{"compound": "AlN", "system": "Si_{Al}-V_{N} pair, charge +1, spin 1/2, about Cs symmetry, nucleus: Al with 4 N at 1.87 to 1.92 Å, 3.09 Å from the atom with the most spin, mean of 2 alike", "method": "r2SCAN on HSE06 geometries", "quadrupole coupling constant C_Q(²⁷Al) [MHz]": 3.56, "atomic spin population (Voronoi partitioning) [electrons]": 0.007}